First-principles data

AlCdH5 [Immm] by SCAN (remark: doubtful: it includes the strain energy of another functional's geometry) => E_form 0.10 eV atom⁻¹
MgCu2O3 [Cmmm] by DFT-PBEsol => E_form -1.11 eV atom⁻¹